When HfTiC₂ (space group R3̄m) is calculated with the RPA on formation and cohesion (on r²SCAN's orbitals) (remark: from hcp Ti), the random-phase-approximation (RPA) formation energy is -0.95 eV per atom.